First-principles data

| crystal | symmetry | theory | E_form [eV atom⁻¹] |
|---|---|---|---|
| lead hafnium selenide PbHfSe₃ | P1̄ | optPBE-vdW | -0.94 |